r2SCAN+rVV10 gives the reaction SiH2* → SiH* + H* (decomposition of an adsorbed fragment; the group's H moves to a surface Si atom that is two bonds from its site) bridging the two atoms of one dimer (Si and Si) on otherwise clean Si(001)-2×1 (2.36 nm² cell) a H-Si distance at the transition state (a bond that the reaction forms) of 1.66 Å, a Si-H distance at the transition state (a bond that the reaction breaks) of 2.05 Å and a lower bound on the transition state's imaginary frequency of 832 cm-1.

r2SCAN+rVV10 predicts that the reaction SiH4(g) + Cl* → H* + SiH3Cl(g) (exchange with a surface group; the two bonds swap partners) at a surface Si atom on Si₀.₅Ge₀.₅(001)-2×1 with Cl surface coverage, in-plane lattice constant fixed to that of Si (ε = −2.0%) (2.36 nm² cell) (remark: one random arrangement of the alloy) has a H-Si distance at the transition state (a bond that the reaction forms) of 1.61 Å, a Si-Cl distance at the transition state (a bond that the reaction forms) of 2.47 Å, a H-Si distance at the transition state (a bond that the reaction breaks) of 1.73 Å, a Si-Cl distance at the transition state (a bond that the reaction breaks) of 2.43 Å and a lower bound on the transition state's imaginary frequency of 318 cm-1.